When RuTiW4Ta4 [P-1, No. 2] is calculated with PBEsol, the average DOS within approximately ±0.4 eV of the Fermi level is 0.657 states/eV per atom, the modulus of rigidity (Hill average) is 97.93 GPa, the E_VRH is 260.1 GPa, the highest phonon frequency at q = 0 for the cell used in the calculation is 276.8 cm⁻¹, the enthalpy of mixing ΔH_mix from the C2/m end members Ta2W2Ru and Ta2W2Ti is -80.29 meV per atom and the Hill-averaged Poisson ratio is 0.328.
When SnAu2Mn2Mg [Imm2, No. 44] is calculated with r²SCAN (remark: not the ground state), the average DOS within approximately ±0.4 eV of the Fermi level is 0.459 states/eV per atom, the spin polarization near EF is -37.31 %, the highest phonon frequency at q = 0 for the cell used in the calculation is 268.6 cm⁻¹ and the largest atomic spin magnetic moment is 4.172 μB.
We ran PBEsol on La6N4SeS [C2/m, No. 12] and found that its average DOS within approximately ±0.4 eV of the Fermi level is 0.248 states/eV per atom, its modulus of rigidity (Hill average) is 56.50 GPa, its E_VRH is 145.0 GPa, its highest phonon frequency at q = 0 for the cell used in the calculation is 369.9 cm⁻¹, its enthalpy of mixing ΔH_mix from the P-3m1 end members La3N2S and La3N2Se is 3.704 meV per atom and its Hill-averaged Poisson ratio is 0.283.
When Pt3Si [C2/m] is calculated with PBEsol, the average DOS within approximately ±0.4 eV of the Fermi level is 0.328 states/eV per atom.
We ran LAK on Fe3Mn5 [R32, No. 155] and found that its average DOS within approximately ±0.4 eV of the Fermi level is 1.041 states/eV per atom, its spin polarization near EF is -65.09 % and its largest atomic spin magnetic moment is 3.508 μB.
When AlWNb2C2 [P63mc, No. 186] is calculated with MS2, the average DOS within approximately ±0.4 eV of the Fermi level is 0.396 states/eV per atom.
When Te [Cmmm, No. 65] is calculated with rMGGAC, the average DOS within approximately ±0.4 eV of the Fermi level is 0.578 states/eV per atom.
When pyrite-type PtSb2 [Pa-3] is calculated with N12, the average DOS within approximately ±0.4 eV of the Fermi level is 0.205 states/eV per atom.
When Al6RhNi3Nb2 [I4mm, No. 107] (external pressure of 10 GPa) is calculated with optB86b-vdW, the average DOS within approximately ±0.4 eV of the Fermi level is 0.453 states/eV per atom.
When AlWO4 [P21/c, No. 14] is calculated with PBEsol, the average DOS within approximately ±0.4 eV of the Fermi level is 0.469 states/eV per atom, the modulus of rigidity (Hill average) is 106.2 GPa, the E_VRH is 276.8 GPa, the energy relative to the C2/m phase is 128.0 meV per atom, the Hill-averaged Poisson ratio is 0.304 and the aggregate compressional wave velocity VP is 7.088 km/s.
When Cu3Au3Ti2ZrHf3 [Cmm2, No. 35] (-1.2% axial strain in the [001] direction) is calculated with PBEsol, the average DOS within approximately ±0.4 eV of the Fermi level is 0.550 states/eV per atom, the strain energy Es is 0.998 meV per atom and the uniaxial normal stress (compression negative) is -1.527 GPa.
We ran HSE06+D3(BJ) on W3HfSe7Te [P3m1, No. 156] and found that its average DOS within approximately ±0.4 eV of the Fermi level is 0.098 states/eV per atom.
When MoNb3S8 [R3m, No. 160] (+1.5% equibiaxial strain in (0001)) is calculated with vdW-DF-cx, the average DOS within approximately ±0.4 eV of the Fermi level is 0.697 states/eV per atom.
When ZrTi2CuN [P4/mmm] is calculated with HSE06, the average DOS within approximately ±0.4 eV of the Fermi level is 0.466 states/eV per atom and the highest phonon frequency at q = 0 for the cell used in the calculation is 684.0 cm⁻¹.
We ran HSE06 on RhSn2 [I4/mcm] and found that its average DOS within approximately ±0.4 eV of the Fermi level is 0.303 states/eV per atom.
When Pt4Pd6LiCu [I4/mmm] is calculated with AM05, the average DOS within approximately ±0.4 eV of the Fermi level is 1.307 states/eV per atom.
When Ge3As4 [I-43d, No. 220] (fixed Zr3As4 cell) is calculated with HSE06, the average DOS within approximately ±0.4 eV of the Fermi level is 0.272 states/eV per atom.
When Bi2Pd8PtNi [C2/m, No. 12] is calculated with r²SCAN, the average DOS within approximately ±0.4 eV of the Fermi level is 0.825 states/eV per atom, the highest phonon frequency at q = 0 for the cell used in the calculation is 194.0 cm⁻¹ and the enthalpy of mixing ΔH_mix from the C2/m end members PtPd4Bi and NiPd4Bi is -0.861 meV per atom.
We ran PBEsol on Mo2Ge [P-31m] (remark: doubtful: it relaxed to a cell whose proportions differ from the given one's by over 8%) and found that its average DOS within approximately ±0.4 eV of the Fermi level is 0.592 states/eV per atom.
We ran TPSS on Sc2PS [C2/m] and found that its average DOS within approximately ±0.4 eV of the Fermi level is 0.379 states/eV per atom.
When HgZn2Ge3As6 [C2, No. 5] is calculated with r²SCAN, the average DOS within approximately ±0.4 eV of the Fermi level is 0.104 states/eV per atom.
We ran r2SCAN+SOC on AgZnPd10 [C2/m, No. 12] and found that its average DOS within approximately ±0.4 eV of the Fermi level is 1.199 states/eV per atom.
When Ir3Ge [I4/mcm, No. 140] is calculated with rSCAN, the average DOS within approximately ±0.4 eV of the Fermi level is 0.585 states/eV per atom.
When RuAl [P4/mmm] is calculated with SOGGA, the average DOS within approximately ±0.4 eV of the Fermi level is 0.750 states/eV per atom and the highest phonon frequency at q = 0 for the cell used in the calculation is 370.5 cm⁻¹.
When Sc2Pt2Ni2ZnIn [P-4m2] is calculated with LDA, the average DOS within approximately ±0.4 eV of the Fermi level is 0.597 states/eV per atom.
When Zn3Fe3Ru2OsTa3 [Imm2, No. 44] is calculated with r²SCAN, the average DOS within approximately ±0.4 eV of the Fermi level is 0.728 states/eV per atom, the spin polarization near EF is -67.80 % and the largest atomic spin magnetic moment is 1.781 μB.
When YLaSb [P4/nmm, No. 129] is calculated with LDA, the average DOS within approximately ±0.4 eV of the Fermi level is 1.191 states/eV per atom.
When Pb2Y5O12 [C2/m, No. 12] is calculated with HSE06, the average DOS within approximately ±0.4 eV of the Fermi level is 0.459 states/eV per atom.
We ran BEEF-vdW on GaNi2Nb [Immm, No. 71] and found that its average DOS within approximately ±0.4 eV of the Fermi level is 0.695 states/eV per atom.
We ran HSEsol on rock-salt LaS and found that its average DOS within approximately ±0.4 eV of the Fermi level is 0.434 states/eV per atom and its highest phonon frequency at q = 0 for the cell used in the calculation is 274.8 cm⁻¹.
When Ca2Zn3CdGa2Al2 [C2] is calculated with r2SCAN+D3(BJ)-ATM, the average DOS within approximately ±0.4 eV of the Fermi level is 0.316 states/eV per atom.
When Pt4Nb3Ta [Fmm2, No. 42] is calculated with LDA, the average DOS within approximately ±0.4 eV of the Fermi level is 0.812 states/eV per atom.